r²SCAN+rVV10 gives Fm-3m Pt(110) on I4/mmm La2O2Te(103) (remark: this method failed a lab check: work of separation) a work of separation per unit area of 2.01 J m⁻². r²SCAN+rVV10 with HSE06 band edges gives a Fm$\bar{3}$m potassium chloride (100)/F$\bar{4}$3m ErNiSb (100) junction (remark: 4f levels left out) a valence band offset (KCl relative to ErNiSb) of -5.78 eV and a conduction band offset (KCl relative to ErNiSb) of 0.414 eV.